DFT results

Calculations on NiSe4 (space group C2/m) with r2SCAN+rVV10 yield an average volume per atom of 26.1 Å3/atom.
With r2SCAN+rVV10, we obtain for WRuCoTe<sub>6</sub> (space group P-1) (spin-restricted) a formation energy per atom of -0.16 eV/atom.
Calculations on RuY<sub>2</sub>O<sub>6</sub> (space group P2/c) with r2SCAN+rVV10 yield a formation energy per atom of -2.65 eV/atom.
With hybrid DFT (HSE06), we obtain for Na4CaCd3Zr2O10 (space group P-1) an average volume per atom of 12.8 Å3/atom.
Calculations on TaPt2B (space group P-1) with DFT (r2SCAN) yield an average volume per atom of 13.2 Å3/atom.
With DFT (PBEsol), we obtain for BeMn<sub>2</sub> (space group I4/mcm) a bulk modulus of 255 GPa.
With r2SCAN+U, we obtain for MgNiO2 (space group Pnnm) a volumetric mass density of 5.14 g/cm3.
With DFT (r2SCAN), we obtain for Sc2RhSb (space group Cmcm) a volumetric mass density of 6.13 g/cm3, an atomization energy per atom of 4.85 eV/atom and a N(E<sub>F</sub>) of 0.463 per eV per atom.